Simulation summary

Q: What does DFT (PBEsol) give for La3Ti2AlO9 (P4/mmm) (+1% biaxial strain in the (100) plane)?
A: The volume is 11.7 Å³/atom.

Task: estimate the CHGNet 0.3.0 (machine-learned potential) result for Nb$_2$Se$_5$ (I4/mmm) (P = 6 GPa).
Answer: volume 26.3 Å³/atom